[BEEF-vdW] YAuSTe [R-3m]: frequency of the lowest Γ-point optical mode (negative values denote imaginary frequencies) = -41.76 cm⁻¹
[DFT-r2SCAN] MgSc2GeO6 [R3], fixed MgSc2SnO6 cell: frequency of the lowest Γ-point optical mode (negative values denote imaginary frequencies) = 165.4 cm⁻¹, average ε∞ = 4.031, static refractive index n(0) averaged over directions = 2.008, optical birefringence (extraordinary minus ordinary) = -0.039
[PET-OMat-S (machine-learned potential)] ordered Ta1.5Nb0.5W3Ti [Immm]: frequency of the lowest Γ-point optical mode (negative values denote imaginary frequencies) = 98.39 cm⁻¹
[DFT-PBEsol] AlB3P2Sb2 [Cmm2], at 12 GPa: frequency of the lowest Γ-point optical mode (negative values denote imaginary frequencies) = 80.01 cm⁻¹
[DFT-PBEsol] Sn3Si2 [Imm2], -0.5% uniaxial strain along [010]: frequency of the lowest Γ-point optical mode (negative values denote imaginary frequencies) = 34.96 cm⁻¹
[WC] TaPd2 [I4/mmm]: frequency of the lowest Γ-point optical mode (negative values denote imaginary frequencies) = 130.7 cm⁻¹
[DFT-PBEsol] CaO3 [Aea2], +1% biaxial strain in the (001) plane: frequency of the lowest Γ-point optical mode (negative values denote imaginary frequencies) = 86.38 cm⁻¹, average ε∞ = 3.265, static refractive index n(0) averaged over directions = 1.807
[DFT-PBEsol] ordered GaP0.8Sb0.2 [I-4m2], fixed Ga5As4Sb cell: frequency of the lowest Γ-point optical mode (negative values denote imaginary frequencies) = 55.35 cm⁻¹
[PET-OMat-S (machine-learned potential)] CdSnZn2Te4 [C2/m], +3% isotropic strain within the (010) plane: frequency of the lowest Γ-point optical mode (negative values denote imaginary frequencies) = -55.91 cm⁻¹
[MACE-MPA-0 (machine-learned potential)] Zr2NbCo2 [Immm]: frequency of the lowest Γ-point optical mode (negative values denote imaginary frequencies) = 95.12 cm⁻¹
[DFT (LDA)] YSc2InN [P4/mmm], +1.5% uniaxial strain parallel to [110]: frequency of the lowest Γ-point optical mode (negative values denote imaginary frequencies) = 112.2 cm⁻¹
[r2SCAN+D3(BJ)] 2H-WSe2 [P63/mmc], +1.2% shear strain between [11-20] and [1-100]: frequency of the lowest Γ-point optical mode (negative values denote imaginary frequencies) = 22.20 cm⁻¹
[DFT-r2SCAN] YHf2N3 [P-3m1], +2% uniaxial strain along [0001]: frequency of the lowest Γ-point optical mode (negative values denote imaginary frequencies) = 96.33 cm⁻¹
[DFT-PBEsol] MnCuZn6 [P4/mmm], +1% isotropic strain within the (001) plane (remark: doubtful: it relaxed to a cell whose proportions differ from the given one's by over 8%): frequency of the lowest Γ-point optical mode (negative values denote imaginary frequencies) = 111.9 cm⁻¹
[DFT-r2SCAN] scheelite HfGeO4: frequency of the lowest Γ-point optical mode (negative values denote imaginary frequencies) = 143.5 cm⁻¹, average κL at 300 K = 12.67 W/m·K, lattice thermal conductivity perpendicular to the c axis at 300 K = 13.99 W/m·K, κph ∥ c at 300 K = 10.04 W/m·K, average κL at 300 K (isotopically pure) = 12.80 W/m·K
[vdW-DF3-opt2] HfBe2 [P6/mmm]: frequency of the lowest Γ-point optical mode (negative values denote imaginary frequencies) = 355.1 cm⁻¹
[DFT-r2SCAN] ordered Mg0.5Cd0.5S0.25Te0.75 [Cm], -1.2% isotropic strain within the (001) plane: frequency of the lowest Γ-point optical mode (negative values denote imaginary frequencies) = 32.39 cm⁻¹, average ε∞ = 5.771, static refractive index n(0) averaged over directions = 2.402
[DFT-HSE06] NiB [P63/mmc]: frequency of the lowest Γ-point optical mode (negative values denote imaginary frequencies) = 178.7 cm⁻¹
[DFT-PBEsol] ordered In0.5Al0.5P0.75As0.25 [P-4m2], +3% uniaxial strain parallel to [110]: frequency of the lowest Γ-point optical mode (negative values denote imaginary frequencies) = 49.45 cm⁻¹
[PET-OMat-S (machine-learned potential)] HfGaAl [Imma]: frequency of the lowest Γ-point optical mode (negative values denote imaginary frequencies) = 76.32 cm⁻¹
[DFT-PBEsol] CrB2 [R-3m], fixed MoB2 cell: frequency of the lowest Γ-point optical mode (negative values denote imaginary frequencies) = 202.8 cm⁻¹
[DFT-r2SCAN] ZnZrF6 [R-3], +1.6% uniaxial strain parallel to [0001]: frequency of the lowest Γ-point optical mode (negative values denote imaginary frequencies) = 20.55 cm⁻¹, average ε∞ = 2.115, static refractive index n(0) averaged over directions = 1.454, optical birefringence (extraordinary minus ordinary) = 0.009
[DFT-PBEsol] In6PAs5 [P3m1]: frequency of the lowest Γ-point optical mode (negative values denote imaginary frequencies) = 27.63 cm⁻¹, average κL at 300 K = 18.96 W/m·K, lattice thermal conductivity perpendicular to the c axis at 300 K = 19.88 W/m·K, average κL at 300 K (isotopically pure) = 18.99 W/m·K
[DFT-PBEsol] LuGaF6 [R-3]: frequency of the lowest Γ-point optical mode (negative values denote imaginary frequencies) = 53.30 cm⁻¹, average ε∞ = 2.145, static refractive index n(0) averaged over directions = 1.464, optical birefringence (extraordinary minus ordinary) = 0.003